compound  space group  method  slope of ln(magnetic moment) vs. ln(volume)  incompressibility K [GPa]
Mn₃PdP₂  Pmc2₁  DFT-r2SCAN  0.84  95.1
MnPd₅P  P4/mmm  DFT-r2SCAN  0.19  170